DFT results

Task: estimate the DFT (r2SCAN) result for orthorhombic Cd2Mg2S3Se (Pmm2, No. 25).
Answer: mean atomic volume 24.8 Å³/atom